Simulation summary

## rutile SnO2 [P42/mnm, no. 136], point defect Ti_Sn, in its lowest form at each charge
DFT-HSE06 results
remark: the supercell may bias an open shell's anisotropy; not checked against measurements
slope of the formation energy with tensile biaxial strain in the (001) plane (charge +1, Fermi level at the valence band top): 42 meV/%
slope of the formation energy with tensile strain under uniaxial stress along [100] (charge +1, Fermi level at the valence band top): 9 meV/%